DFT results

We ran r²SCAN on CGeSn8 (space group R3m, No. 160) (at 1 GPa) and found that its cell volume per atom is 29.6 Å³ per atom.
When C5Nb2Ta2V (space group R3m, No. 160) (+1.5% biaxial strain in the (0001) plane, other dimensions held) is calculated with vdW-DF-C09, the D(E) averaged from about 0.2 eV below to about 0.2 eV above E_F is 0.392 states/eV per atom.